DFT results

Sc4N2Se3 (C2/m) was studied in HSEsol, where its calculated smallest direct gap equals 2.311 eV.

La<sub>6</sub>Mg<sub>4</sub>BC (C2/m) was studied in DFT (PBEsol) (remark: doubtful: the average over energy may be far from the value at the Fermi level itself, and can even change the other way), where its density of states within about 0.4 eV of the Fermi level equals 0.967 states/eV per atom.

A thin (100)-oriented layer of Al<sub>3</sub>MoTi<sub>2</sub> (around 8 Å in thickness, indices relative to the ordered structure's axes, outermost Al exchanged for Si) was studied in DFT (r2SCAN), where its density of states within about 0.2 eV of the Fermi level equals 0.591 states/eV per atom.

Within DFT (PBEsol), the neutral Sn vacancy in a sheet of SnTiZrS<sub>6</sub> (periodic cell with 36 atoms) is found to have an electron affinity of 5.75 eV.

A thin (001)-oriented layer of Au<sub>2</sub>Ni (ca. 13 Å thick, outermost gold exchanged for silver) was studied in BEEF-vdW, where its density of states within about 0.2 eV of the Fermi level equals 0.761 states/eV per atom, its spin polarisation near the Fermi level equals -32.60 % and its largest spin moment on one atom equals 0.254 μB.

An Ir atom occupying a Co lattice site in CoSi<sub>4</sub> (P3<sub>1</sub>21) (1 of 6 replaced) was studied in SevenNet-0 (machine-learned potential), where its substitution energy equals -0.47 eV.

The neutral In vacancy in Ga<sub>9</sub>In<sub>2</sub>Ag (P4/mmm) (periodic cell with 24 atoms) was studied in DFT (PBEsol), where its density of states within about 0.4 eV of the Fermi level equals 0.405 states/eV per atom.

Within DFT (PBEsol), a neutral Zn vacancy (8-fold site) in Sr2Zn6Sn3 (P31m) (33-atom cell) is found to have a density of states within about 0.4 eV of the Fermi level of 0.327 states/eV per atom.

Within DFT (PBEsol), a Sn atom occupying a Mg lattice site in Pd<sub>2</sub>Mg<sub>4</sub>Ca (P4<sub>2</sub>/mnm) (1 of 16 replaced) is found to have a substitution energy of -0.68 eV.

Hf2ZnSi (P21/m) was studied in hybrid DFT (HSE06), where its calculated band gap equals 0.00 eV.

A thin (100)-oriented layer of Al<sub>3</sub>IrLa (ca. 9 Å thick, outermost aluminum exchanged for germanium) was studied in hybrid DFT (HSE06), where its calculated band gap equals 0.00 eV.

Cs2YbCl4 (I4/mmm) was studied in mTASK (remark: 4f levels left out), where its calculated band gap equals 8.44 eV.

Within DFT (r2SCAN), Ag<sub>3</sub>Rb<sub>2</sub>CsAs<sub>2</sub> (R-3m) is found to have a bulk modulus of 24 GPa.

The neutral Pt vacancy (site 2 of 3) in PdPt<sub>5</sub>Ge<sub>2</sub>Si (Cm) (periodic cell with 27 atoms) was studied in optB86b-vdW, where its density of states within about 0.4 eV of the Fermi level equals 0.250 states/eV per atom.

A nanosheet of HfS<sub>2</sub> (R-3m) (4L) was studied in r2SCAN+D3(BJ), where its mean electron mass equals 0.45 m_e.

The neutral Al vacancy in Al<sub>2</sub>In<sub>3</sub>N<sub>5</sub> (I-4m2) (50-atom simulation cell, with respect to the elemental phases) was studied in DFT (PBEsol), where its defect formation energy equals 8.99 eV.